Simulation summary

[r2SCAN] In-Ga-Zn oxide (amorphous, 4:2:3 metal atomic ratio), O atom (bonded to 2 In and 1 Ga; to 2 In, 1 Ga and 1 Zn without the defect; 2.27 Å from the defect) at an O vacancy (charge +2; the missing O was bonded to 2 In, 1 Ga and 1 Zn; nearest metals Zn at 2.0 Å, In at 2.3 Å, In at 2.4 Å, Ga at 2.5 Å and Ga at 2.7 Å) (remark: such values missed their lab check; a learned potential made the glass): quadrupole coupling C_Q of ¹⁷O = 5.18 MHz, field-gradient asymmetry η = 0.26
[PBEsol] fcc Rh, Ru_Rh-V_Rh associate, lowest-energy state along the hop path (remark: a rival form or path lies close; this method missed its lab check): relaxation volume = -5.0 Å³
[HSE06 on r2SCAN geometries] In-Ga-Zn oxide (amorphous, 1:3:6 metal atomic ratio), Zn atom (bonded to 4 O; 3.58 Å from the defect) at interstitial H (charge -1; as H on metal; nearest metals Zn at 1.6 Å, Ga at 2.4 Å, Zn at 2.8 Å, Zn at 2.9 Å and Zn at 3.0 Å) (remark: such values missed their lab check; a learned potential made the glass; usually not the lowest form at this charge): quadrupole coupling C_Q of ⁶⁷Zn = 32.8 MHz
[ωB97M-V/SMD//B3LYP-D4] HF2⁻ attack on a Si(GeH3)(OH)2-GeH3 cluster representing SiGe with Si–Ge bond rupture in aqueous medium, no further explicit waters, etchant at 1 mol/L, associative path (remark: this method missed its lab check; with so few waters the separated reactants lie too high, so the etchant seems too reactive; ωB97M-V's barriers for Ge and SiGe are far above those from measured etch rates): gas-phase electronic part of the Gibbs energy barrier at 25 °C = 55.5 kJ/mol, continuum solvation part of the Gibbs energy barrier at 25 °C = -22.2 kJ/mol, zero-point part of the Gibbs energy barrier at 25 °C = 0.6 kJ/mol, thermal enthalpy part of the Gibbs energy barrier at 25 °C = -0.3 kJ/mol, entropic (-TΔS) part of the Gibbs energy barrier at 25 °C = 1.6 kJ/mol
[optB88-vdW//r2SCAN+rVV10] clean W(110), (cyclopentadienyl)tris(dimethylamido)hafnium adsorbed on a full inhibitor layer of CF3COOH (bound by CF3COOH → C2OF3* + O* + ½ H2; 3.4 per nm²), 1.48 nm² of surface per supercell (remark: not checked against measurements; the adsorbed precursor is ionized, so this holds only at about one per cell): molecular adsorption energy (negative if bound) = -1.53 eV
[DD-r2SCAN] wurtzite BeO in P6_3mc, V_Be center, lowest-energy structure taken separately for each charge (remark: not checked against measurements): lowest principal value of the elastic dipole (positive if it expands the crystal) (charge 0) = 2.7 eV, middle principal value of the elastic dipole (positive if it expands the crystal) (charge 0) = 3.6 eV, highest principal value of the elastic dipole (positive if it expands the crystal) (charge 0) = 7.6 eV
[r2SCAN+rVV10] clean Pt(111), HfCl4 adsorbed on a full inhibitor layer of bis(dimethylamino)dimethylsilane (bound by SiMe2(NMe2)2 → SiC6H17N2* + ½ H2; 1.2 per nm²), 1.67 nm² of surface per supercell (remark: not checked against measurements): molecular adsorption energy (negative if bound) = -2.83 eV
[HSE06-D3(BJ)//r2SCAN+rVV10] dimerized Si(100)-(2×1) with one terminal Si-F bond per dimer atom, etch step (*Si)2(*SiF)Si• + CF3I(g) → (*Si)2(*SiF)SiI + CF3(g) (the dangling bond taking I from CF3I), simulation box with 1.18 nm² in-plane area (remark: not checked against measurements): reaction energy (from the separated reactants to the separated products) = -0.71 eV, reaction energy (from the separated reactants to the adsorbed products, before desorption) = -0.81 eV, desorption energy of the gaseous product = 0.10 eV